{"compound": "ordered Mg0.4Cd0.2Zn0.4Te", "space_group": "#119", "system": "Sb_Mg, 1/6 substitution", "method": "PBEsol+D3", "net μ_spin per cell [Bohr magnetons]": 1, "largest local magnetic moment (spin contribution) [Bohr magnetons]": 0.512}
{"compound": "TaV3Te8", "space_group": "#187", "system": "Sb_Te (site 4 of 4), 1/24 substitution", "method": "r2SCAN+D3(BJ)", "remark": "doubtful", "net μ_spin per cell [Bohr magnetons]": 11.81}
{"compound": "RbMgBi", "space_group": "#129", "system": "V_Mg⁰, 24 atoms per supercell", "method": "r2SCAN+rVV10", "remark": "doubtful", "net μ_spin per cell [Bohr magnetons]": 0.222, "largest local magnetic moment (spin contribution) [Bohr magnetons]": 0.031}
{"compound": "tetragonal WO3", "space_group": "#130", "system": "Rh_W, 12.5% Rh-doped", "method": "DFT (r2SCAN)", "remark": "doubtful: the moment doesn't fit the electron count, so bands are partly filled on this k-mesh", "net μ_spin per cell [Bohr magnetons]": 2.845, "largest local magnetic moment (spin contribution) [Bohr magnetons]": 0.984}
{"compound": "CsRbTl2I4", "space_group": "P2/m", "system": "Hg substituting for Tl (site 1 of 2), 1 in 8", "method": "DFT (r2SCAN)", "net μ_spin per cell [Bohr magnetons]": 1, "largest local magnetic moment (spin contribution) [Bohr magnetons]": 0.448}
{"compound": "InAl5P2As4", "space_group": "#1", "system": "V_As⁰ (site 3 of 4), 24 atoms per supercell", "method": "DD-RSH-CAM", "remark": "doubtful", "net μ_spin per cell [Bohr magnetons]": 0.500, "largest local magnetic moment (spin contribution) [Bohr magnetons]": 0.064}
{"compound": "Cs3CdCl5", "space_group": "I4/mcm", "system": "Ga substituting for Cd, 1 in 4", "method": "HLE16", "net μ_spin per cell [Bohr magnetons]": 1.006, "largest local magnetic moment (spin contribution) [Bohr magnetons]": 0.481}
{"compound": "beta-Sr2SiO4", "space_group": "P21/c", "system": "Ga substituting for Si, 1 in 4", "method": "optPBE-vdW", "net μ_spin per cell [Bohr magnetons]": 1, "largest local magnetic moment (spin contribution) [Bohr magnetons]": 0.436}
{"compound": "PNO", "space_group": "#145", "system": "Si_P, 1/18 substitution", "method": "DFT (r2SCAN)", "net μ_spin per cell [Bohr magnetons]": 1, "largest local magnetic moment (spin contribution) [Bohr magnetons]": 0.335}
{"compound": "Mn2CoAl", "space_group": "#216", "system": "In_Co, 1/8 substitution", "method": "DFT (PBEsol)", "remark": "doubtful", "net μ_spin per cell [Bohr magnetons]": 16, "largest local magnetic moment (spin contribution) [Bohr magnetons]": 2.511}
{"compound": "Rh4CoAl5", "space_group": "#123", "system": "Ru_Co, 1/4 substitution", "method": "DFT (r2SCAN)", "remark": "doubtful", "net μ_spin per cell [Bohr magnetons]": 0.623, "largest local magnetic moment (spin contribution) [Bohr magnetons]": 0.955}
{"compound": "Al7P6As", "space_group": "#44", "system": "V_Al⁰ (site 2 of 4), 28 atoms per supercell", "method": "DFT (PBEsol)", "remark": "doubtful: the moment doesn't fit the electron count, so bands are partly filled on this k-mesh", "net μ_spin per cell [Bohr magnetons]": 1.15, "largest local magnetic moment (spin contribution) [Bohr magnetons]": 0.221}
{"compound": "LaAgOSe", "space_group": "#129", "system": "La_i⁰, 32 atoms per supercell", "method": "DFT (PBEsol)", "remark": "doubtful", "net μ_spin per cell [Bohr magnetons]": 0.388, "largest local magnetic moment (spin contribution) [Bohr magnetons]": 0.029}
{"compound": "KBaVF6", "space_group": "#156", "system": "Li_i⁰, 27 atoms per supercell", "method": "mTASK", "net μ_spin per cell [Bohr magnetons]": 7, "largest local magnetic moment (spin contribution) [Bohr magnetons]": 2.422}
{"compound": "Rb2LiVS4", "space_group": "Fddd", "system": "Sn substituting for V, 1 in 4", "method": "DFT (PBEsol)", "remark": "doubtful: the moment doesn't fit the electron count, so bands are partly filled on this k-mesh", "net μ_spin per cell [Bohr magnetons]": 0.516, "largest local magnetic moment (spin contribution) [Bohr magnetons]": 0.116}
{"compound": "Y6MoO12", "space_group": "#148", "system": "Ti_Y, 1/12 substitution", "method": "DFT (PBEsol)", "net μ_spin per cell [Bohr magnetons]": 1}
{"compound": "MgFeCr3AlO8", "space_group": "#160", "system": "H_i⁰, 28 atoms per supercell", "method": "DFT (r2SCAN)", "remark": "not the ground state", "net μ_spin per cell [Bohr magnetons]": 25, "largest local magnetic moment (spin contribution) [Bohr magnetons]": 3.237}
{"compound": "In4Ga3N7", "space_group": "#119", "system": "C_N (site 1 of 4), 7.14% C-doped", "method": "hybrid DFT (HSE06)", "remark": "doubtful", "net μ_spin per cell [Bohr magnetons]": 0.333, "largest local magnetic moment (spin contribution) [Bohr magnetons]": 0.074}
{"compound": "CsBaIrH6", "space_group": "#216", "system": "Sn_Ir, 1/8 substitution", "method": "DFT (LDA)", "remark": "doubtful: the moment doesn't fit the electron count, so bands are partly filled on this k-mesh", "net μ_spin per cell [Bohr magnetons]": 0.718, "largest local magnetic moment (spin contribution) [Bohr magnetons]": 0.018}
{"compound": "In3PAs2", "space_group": "#4", "system": "V_As⁰ (site 2 of 2), 24 atoms per supercell", "method": "OFR2", "remark": "doubtful: the moment doesn't fit the electron count, so bands are partly filled on this k-mesh", "net μ_spin per cell [Bohr magnetons]": 0.662, "largest local magnetic moment (spin contribution) [Bohr magnetons]": 0.105}
{"compound": "MnHfF6", "space_group": "#225", "system": "Hf_Mn⁰, 32 atoms per supercell", "method": "DFT (LDA)", "remark": "doubtful", "net μ_spin per cell [Bohr magnetons]": 13, "largest local magnetic moment (spin contribution) [Bohr magnetons]": 4.352}
{"compound": "scheelite-type BaWO4", "space_group": "#88", "system": "Ce_Ba, 1/4 substitution", "method": "PBEsol+U", "remark": "doubtful: the moment doesn't fit the electron count, so bands are partly filled on this k-mesh", "net μ_spin per cell [Bohr magnetons]": 1.62, "largest local magnetic moment (spin contribution) [Bohr magnetons]": 0.965}
{"compound": "Rh5PtNi2", "space_group": "I4/mmm", "system": "neutral O interstitial, 32-atom cell", "method": "hybrid DFT (HSE06)", "net μ_spin per cell [Bohr magnetons]": 18, "largest local magnetic moment (spin contribution) [Bohr magnetons]": 1.470}
{"compound": "tetragonal AgInS2", "system": "Ta_In, 1/8 substitution", "method": "DFT (r2SCAN)", "remark": "doubtful: the moment doesn't fit the electron count, so bands are partly filled on this k-mesh", "net μ_spin per cell [Bohr magnetons]": 1.778, "largest local magnetic moment (spin contribution) [Bohr magnetons]": 0.849}
{"compound": "zircon-type ZrSiO4", "system": "Be_Si, 1/8 substitution", "method": "DFT (PBEsol)", "net μ_spin per cell [Bohr magnetons]": 1.928, "largest local magnetic moment (spin contribution) [Bohr magnetons]": 0.268}
{"compound": "Rb2MgFeH6", "space_group": "#164", "system": "V_H⁰, 60 atoms per supercell", "method": "DFT (PBEsol)", "net μ_spin per cell [Bohr magnetons]": 1, "largest local magnetic moment (spin contribution) [Bohr magnetons]": 0.425}
{"compound": "Ba2Mn2As2O", "space_group": "#12", "system": "H_i⁰, 28 atoms per supercell", "method": "MS0", "net μ_spin per cell [Bohr magnetons]": 1.001, "largest local magnetic moment (spin contribution) [Bohr magnetons]": 4.103}
{"compound": "NaC2O2", "space_group": "#14", "system": "V_Na⁰, 40 atoms per supercell", "method": "SCAN+rVV10", "net μ_spin per cell [Bohr magnetons]": 1, "largest local magnetic moment (spin contribution) [Bohr magnetons]": 0.081}
{"compound": "ordered In0.75Al0.25P0.75As0.25", "space_group": "#8", "system": "V_As⁰ (site 2 of 2), 32 atoms per supercell", "method": "HSE12", "remark": "doubtful", "net μ_spin per cell [Bohr magnetons]": 0.500, "largest local magnetic moment (spin contribution) [Bohr magnetons]": 0.054}
{"compound": "Cd3Zn3S4Se2", "space_group": "#115", "system": "P_Se, 1/4 substitution", "method": "DFT (r2SCAN)", "remark": "doubtful: the moment doesn't fit the electron count, so bands are partly filled on this k-mesh", "net μ_spin per cell [Bohr magnetons]": 0.874, "largest local magnetic moment (spin contribution) [Bohr magnetons]": 0.286}
{"compound": "K2PtCl6-type Rb2HfCl6", "system": "H_i⁰, 36 atoms per supercell", "method": "WC", "net μ_spin per cell [Bohr magnetons]": 0.995, "largest local magnetic moment (spin contribution) [Bohr magnetons]": 0.295}
{"compound": "thortveitite-type Sc2Ge2O7", "space_group": "#12", "system": "Sn_Sc, 1/6 substitution", "method": "r2SCAN+rVV10", "net μ_spin per cell [Bohr magnetons]": 1, "largest local magnetic moment (spin contribution) [Bohr magnetons]": 0.233}